Within PBEsol, an α-In2Se3-type monolayer of Ga2Se3 at the transition state of uniform reversal with its dipole opposite to the polar form's (the polar form is taken with its fourfold metal below and sixfold above, in an applied vertical field D/ε0, positive upward, atoms held fixed) (remark: not checked against measurements) is found to have a ΔE relative to the polar state at 2 V/nm of 63.52 meV per 5-atom cell.